Compound	Case	Functional	Remark	Result
α-quartz SiO2(10-10) at 7.6 vicinal silanol groups/nm²	etch step (*O)SiF3 + HF(g) → *OH + SiF4(g) (HF breaking the last Si-O back bond, with a neighbouring group of the surface as the proton's relay; once the site has reacted with 2 HF), 1.31 nm² cell	HSE06-D3(BJ)//r2SCAN+rVV10	r2SCAN+rVV10 missed its lab check on barriers; a higher saddle may lie on the way; other bonds change too; the saddle covers only a later part of the step	barrier height ΔE‡ above the adsorbed pre-reaction complex 0.77 eV; transition-state energy relative to the separated reactants 0.21 eV
Ge(100)-(2×1), with one H on each dimer atom	etch step (*Ge)2Ge(OH)2 + HF(g) → (*Ge)GeF(OH)2 + *GeH (HF breaking the Ge-Ge back bond; once the site has reacted with 1 H2O), 1.28 nm² cell	HSE06-D3(BJ)//r2SCAN+rVV10 with a ωB97M-V cluster correction	r2SCAN+rVV10 missed its lab check on barriers	barrier height ΔE‡ above the adsorbed pre-reaction complex 2.13 eV; transition-state energy relative to the separated reactants 1.60 eV; ΔE‡_rev 1.79 eV